Calculated properties

When orthorhombic AlAsSe3 (space group Cmc2_1) is calculated with r2SCAN+rVV10, the mean in-plane effective mass of holes m_h* is 0.50 mₑ.

We ran r2SCAN+rVV10 on InSiHS (space group P21/m) and found that its mean in-plane effective mass of holes m_h* is 1.22 mₑ.